With PBEsol, we obtain for the 8-formula-unit anatase TiO2 supercell with 4 Zr substituted for Ti (SQS, no configurational averaging, zero-stress cell, space group: P21, axes: ideal anatase, a ≤ b, single domain, strain-clamped, 0 K) (remark: the same calculation in r2SCAN+rVV10 missed its lab check; functionals disagree on how polar it is; seems to include a switch that may be irreversible; the cell is polar, so this may be a frozen ferroelectric's response) a large-signal permittivity along b over ±1 MV/cm of 89.7, an induced polarisation along the b axis at 1 MV/cm, in the stiffer sense of 3.30 μC cm⁻², a stored energy density at 1 MV/cm along the b axis for the stiffer field polarity of 1.55 J/cm³, a change in polarization on applying 1 MV/cm along the softer of the ±b directions of 12.41 μC cm⁻² and a dielectric energy density at 1 MV/cm applied in the more easily polarised sense of the b axis of 3.34 J/cm³.
With PBEsol, we obtain for Ruddlesden-Popper Ba3Ti2O7 ((001) film at -2% biaxial strain, space group I4/mmm, the ideal Ruddlesden-Popper cell's axes a ≤ b, single domain at 0 K and fixed strain) (remark: the same calculation in r2SCAN+rVV10 missed its lab check) a secant permittivity along the film normal between ±1 MV/cm of 35.9, an induced polarization along the film normal at E = 1 MV/cm of 3.09 μC cm⁻² and an energy density ∫E dP on charging to 1 MV/cm along the surface normal of 1.55 J/cm³.